First-principles data

Task: estimate the PBEsol (partly with r2SCAN force constants) + T-matrix result for Zn on C's site in 4H-SiC [P63mc] (4H polytype, hexagonal (h) C site, charge -1, 1 unpaired electron) (remark: not checked against measurements; the defect's scattering is probably a little low; a weak resonance can come from the cell's size; leaves out scattering by the defect's spin or reorientation; rough, as its electronic state depends on the k-points; sensitive to a small gap between the defect's levels).
Answer: phonon frequency at the scattering resonance 3.5 THz